crystal & system & method & remark & ΔEb for electron capture, q = 0 (classical, from potential energy curves along the configuration coordinate) [eV] \\
\hline
monoclinic hafnium oxide & V(O)–V(Hf), at the O site with 3 Hf neighbors (average distance 2.08 Å), spin moment 0 μB in the 0 charge state and 1 μB in the -1 charge state, with the 0 charge state in a metastable structure & HISS & a lower electronic state was found; one charge is never the lowest (negative U); the carrier changes its orbital on the way; one vibration describes it poorly; from an extrapolated curve; such barriers missed their lab check, and real ones can be far lower & 0.03 \\